Computed values

amorphous phase of In-Ga-Zn-O with 1:1:2 cation stoichiometry, In atom (neighbours O at 2.14, 2.14, 2.14, 2.16, 2.21 and 2.28 Å; nearest metal Zn at 3.03 Å; 5.08 Å from the defect) at an O vacancy (charge +1; the missing O was bonded to 1 In and 2 Ga; nearest metals Ga at 1.8 Å, In at 2.3 Å, Ga at 3.0 Å, Zn at 3.1 Å and Ga at 3.4 Å) by DFT (r2SCAN) (remark: not checked against measurements; a learned potential made the glass; it may ionize in a larger cell; this method's Ga and In couplings were 30 to 70% too small in two measured radicals; the isotropic part lacks core polarization; this form is never the stable one in HSE06) -> isotropic part of the ¹¹⁵In hyperfine tensor 119 MHz, smallest-magnitude eigenvalue of the In-115 hyperfine matrix 117 MHz, principal value of A(¹¹⁵In) with the second-largest magnitude 117 MHz, principal value of A(¹¹⁵In) with the largest magnitude 122 MHz
amorphous SiO2 with 4.1 OH per nm², reaction O-H* + Ru(tmm)(CO)3 → O-Ru(CO)3(tmm·H)* (Ru(tmm)(CO)3 = tricarbonyl(trimethylenemethane)ruthenium) at a full inhibitor layer of (tert-butyl)(dimethylamino)dimethylsilane (bound by SiMe2(tBu)(NMe2) + H* → SiC6H15* + C2H7N; 2.1 per nm²), 1.45 nm² cell, gas at 10 Pa by transition-state theory on ωB97M-V//r²SCAN+rVV10 (remark: not checked against measurements; from a constrained structure, not a true saddle; one patch of a glass that a learned potential made; the slab has a lower form; with estimated vibrations) -> Arrhenius parameter Ea for the rate constant from the adsorbed state at 250 °C 1.75 eV, log10 of the forward rate constant from the adsorbed state (s⁻¹) at 250 °C -4.9, log10 of the reverse rate constant in s⁻¹ at 250 °C 3.2, log10(forward TOF / s⁻¹) at 250 °C, without the back reaction -12.3
one Al atom on a free-standing trigonal-prismatic (1H) WS2 monolayer lacking one S atom in the upper face and the S atom directly beneath it by r²SCAN+rVV10 (remark: not checked against measurements; assumes that the spin changes freely) -> penetration barrier through the sheet from the landing site 3.11 eV
the reaction acac* + CH3OH* → Hacac* + CH3O* on Rh(211), Hacac: acetylacetone (enol), acac: acetylacetonate by harmonic transition-state theory on rev-vdW-DF2 (remark: this method missed its lab check on barriers) -> base-10 logarithm of the per-site forward rate constant in s⁻¹ at 200 °C and unit coverages 9.1, base-10 logarithm of the per-site forward rate constant in s⁻¹ at 300 °C and unit coverages 9.5, base-10 logarithm of the per-site forward rate constant in s⁻¹ at 400 °C and unit coverages 9.8, base-10 logarithm of the per-site reverse rate constant in s⁻¹ at 300 °C and unit coverages 8.3